Calculated properties

| Crystal | Space group | Case | Method | Remark | Result |
|---|---|---|---|---|---|
| GeMn$_{5}$ | Cmmm | - | optB86b-vdW | - | magnetic moment 0.52 μB/atom |
| Se$_{2}$TeY$_{2}$ | Immm | - | HSE06 | - | calculated band gap 2.21 eV |
| AgGa$_{2}$Ge | P4/mmm | - | WC | - | density of states within about 0.2 eV of the Fermi level 0.354 states/eV per atom |
| HfMoS$_{3}$Te | P3m1 | - | vdW-DF2 | - | volume 24.8 Å³/atom |
| IrMo$_{2}$Ni | I4/mmm | - | HISS+SOC | - | calculated band gap 0.00 eV |
| As$_{5}$BGa$_{4}$ | R3m | +1% axial strain along [11$\bar{2}$0] at fixed cross-section | PBE0 | - | calculated smallest direct gap 1.231 eV; energy relative to the unstrained cell 0.994 meV/atom; uniaxial stress, positive in tension 1.505 GPa |
| Hf3ZrCN3 | Pm-3m | - | r2SCAN+SOC | doubtful: it includes the strain energy of another functional's geometry | formation energy -1.75 eV/atom |
| ordered ScTe$_{1.75}$Se$_{0.25}$ | Cm | - | BEEF-vdW | - | density of states within about 0.4 eV of the Fermi level 0.373 states/eV per atom; energy of mixing from ScTe2 and ScSe2 in the Immm structure 11.04 meV/atom |